First-principles data

We ran HSE06 on r2SCAN geometries on an In atom (bonded to 6 O; 2.97 Å from the defect) at interstitial H (charge -1; as H on metal; nearest metals Ga at 1.8 Å, In at 2.0 Å, Ga at 2.9 Å, In at 2.9 Å and In at 3.0 Å) in amorphous-phase InGaZnO4 (remark: such values missed their lab check, which had only other elements; a learned potential made the glass; usually not the lowest form at this charge) and found that its C_Q (e²qQ/h) of ¹¹⁵In is -141 MHz.